First-principles data

| Formula | Space group | Case | Functional | Remark | Density of states within about 0.2 eV of the Fermi energy [states/eV per atom] |
|---|---|---|---|---|---|
| LiBi | P4/mmm | (110) surface, 9.4 Å film | DFT (PBEsol) | doubtful | 0.457 |
| cuprostibite (dicopper antimonide) | - | - | PBEsol+D3(BJ) | - | 0.318 |